Simulation summary

We ran DFT (PBEsol) on TaZr3CN3 (space group Amm2) (remark: without LO-TO splitting) and found that its highest Γ-point phonon frequency is 639 cm-1.
We ran DFT (PBEsol) on Hg2BC2 (space group I4/mmm) (remark: without LO-TO splitting) and found that its highest Γ-point phonon frequency is 1422 cm-1.
We ran DFT (r2SCAN) on In4As3Sb (space group R3m) (remark: without LO-TO splitting) and found that its highest Γ-point phonon frequency is 219 cm-1.
We ran PET-OMAD-S+D3(BJ) (machine-learned potential) on Li2TlGaTe4 (space group I-4) (remark: without LO-TO splitting) and found that its highest Γ-point phonon frequency is 394 cm-1.
We ran DFT (r2SCAN) on In5NAs4 (space group R3m) (remark: without LO-TO splitting) and found that its highest Γ-point phonon frequency is 496 cm-1.
When Y2CN2O2 (space group P-3m1) ((0001)-plane biaxial strain: +1.5%) is calculated with DFT (r2SCAN) (remark: without LO-TO splitting), the highest Γ-point phonon frequency is 2153 cm-1.
When CaB2C2 (space group I4/mcm) is calculated with DFT (PBEsol) (remark: without LO-TO splitting), the highest Γ-point phonon frequency is 1305 cm-1.
When PbCl4 (space group I-42m) (at a pressure of 4.5 GPa) is calculated with rVV10 (remark: without LO-TO splitting), the highest Γ-point phonon frequency is 332 cm-1.
We ran DFT (PBEsol) on ZrHfSi (space group Ima2) (remark: without LO-TO splitting) and found that its highest Γ-point phonon frequency is 348 cm-1.
When ZrSi3C4 (space group Amm2) is calculated with DFT (r2SCAN) (remark: without LO-TO splitting), the highest Γ-point phonon frequency is 849 cm-1.
When Al2Cd3La (space group P6/mmm) is calculated with GAM (remark: without LO-TO splitting), the highest Γ-point phonon frequency is 314 cm-1.
We ran DFT (PBEsol) on TiSiO4 (space group Cmmm) (at a pressure of 15 GPa) (remark: without LO-TO splitting) and found that its highest Γ-point phonon frequency is 914 cm-1.
We ran SevenNet-0 (machine-learned potential) on Ti2CSb (space group P63/mmc) (remark: without LO-TO splitting) and found that its highest Γ-point phonon frequency is 459 cm-1.
When Sn2S3Te (space group P-3m1) ((0001)-plane biaxial strain: +1%, cell clamped out of plane) is calculated with SevenNet-0+D3(BJ) (machine-learned potential) (remark: without LO-TO splitting), the highest Γ-point phonon frequency is 257 cm-1.
We ran DFT (r2SCAN) on In3Ni2 (space group P-3m1) (under uniaxial strain of +0.8% in the [11-20] direction) (remark: without LO-TO splitting) and found that its highest Γ-point phonon frequency is 210 cm-1.
We ran PET-MAD-S 1.6 (machine-learned potential) on Sc4SbTe4 (space group C2/m) (under uniaxial strain of -1% in the [001] direction) (remark: without LO-TO splitting) and found that its highest Γ-point phonon frequency is 223 cm-1.
When Al2GaN3 (space group Immm) (under uniaxial strain of -2.4% in the [010] direction) is calculated with DFT (r2SCAN) (remark: without LO-TO splitting), the highest Γ-point phonon frequency is 718 cm-1.
We ran DFT (r2SCAN) on IrCoTi2La (space group Cmcm) (remark: without LO-TO splitting) and found that its highest Γ-point phonon frequency is 313 cm-1.
We ran DFT (LDA) on Zn3PbS2Se2 (space group Pm) (remark: without LO-TO splitting) and found that its highest Γ-point phonon frequency is 342 cm-1.
When HfNa2Li2Te4 (space group C222) is calculated with hybrid DFT (HSE06) (remark: without LO-TO splitting), the highest Γ-point phonon frequency is 468 cm-1.
We ran r2SCAN+D3(BJ) on Sn4SSe7 (space group P3m1) (remark: without LO-TO splitting) and found that its highest Γ-point phonon frequency is 316 cm-1.
When BaPd (space group R-3m) is calculated with DFT (PBEsol) (remark: without LO-TO splitting), the highest Γ-point phonon frequency is 179 cm-1.
When IrNiRu2Sr2As4 (space group C222) ((010)-plane biaxial strain: -3.6%, cell clamped out of plane) is calculated with DFT (PBEsol) (remark: without LO-TO splitting), the highest Γ-point phonon frequency is 312 cm-1.
When HgCdTe2 (space group P-4m2) (at a pressure of 8 GPa) is calculated with AM05 (remark: without LO-TO splitting), the highest Γ-point phonon frequency is 195 cm-1.
When MoFe5 (space group C2/m) is calculated with DFT (PBEsol) (remark: without LO-TO splitting), the highest Γ-point phonon frequency is 317 cm-1.
When PdIn2 (space group I4/mcm) is calculated with DFT (PBEsol) (remark: without LO-TO splitting), the highest Γ-point phonon frequency is 208 cm-1.
We ran DFT (r2SCAN) on ScLaNa2SeS3 (space group Pm) (remark: without LO-TO splitting) and found that its highest Γ-point phonon frequency is 280 cm-1.
When BiInO4 (space group P2/c) is calculated with PET-OMAD-S (machine-learned potential) (remark: without LO-TO splitting), the highest Γ-point phonon frequency is 633 cm-1.
When HfTlRbF6 (space group P312) is calculated with PET-MAD-S 1.6 (machine-learned potential) (remark: without LO-TO splitting), the highest Γ-point phonon frequency is 567 cm-1.
We ran DFT (PBEsol) on CsCl-type FeV (remark: without LO-TO splitting) and found that its highest Γ-point phonon frequency is 212 cm-1.
When Na2RbCsSe2 (space group P4mm) is calculated with DFT (r2SCAN) (remark: without LO-TO splitting), the highest Γ-point phonon frequency is 195 cm-1.
When Zr3GeO8 (space group I-42m) (+1% biaxial strain in the (110) plane) is calculated with DFT (r2SCAN) (remark: without LO-TO splitting), the highest Γ-point phonon frequency is 759 cm-1.